Computed values

InGaSSe, sheet | PBEsol (remark: doubtful) | CBM depth below vacuum: 4.4 eV
PtFeCo3Ni3 in P4mm | r2SCAN+rVV10 | average DOS within approximately ±0.2 eV of the Fermi level: 0.895 states/eV per atom | spin polarization around the Fermi energy: -67.02 % | largest atomic spin magnetic moment: 2.965 Bohr magnetons
Al$_{3}$As$_{2}$P in P3m1, #156, (0001)-plane biaxial strain: -1.2% | PBEsol | strain along the (0001) plane normal: 0.669 %
ordered In$_{0.5}$Sc$_{0.5}$N in P3m1, #156 | PBE | calculated smallest direct gap: 1.505 eV
fluorite-type silicon dioxide | non-SCC DFTB (tight binding) | ΔE relative to P3121: 1596 meV per atom
Co$_{3}$GaN in Pm$\bar{3}$m, #221 | PET-OMat-S (machine-learned potential) | Voigt–Reuss–Hill shear modulus: 84.08 GPa | Hill-averaged Young's modulus: 219.4 GPa | c$_{11}$: 339.1 GPa | c$_{12}$: 111.4 GPa | c$_{44}$: 68.53 GPa | Poisson's ratio (Hill): 0.305
InBN2 in P3m1 | HSE06 | calculated smallest direct gap: 0.590 eV
ordered Ge$_{0.25}$Si$_{0.75}$O$_{2}$ in P3, #143, (0001)-plane biaxial strain: -2.4% | PBEsol | average volume per atom: 16 Å³ per atom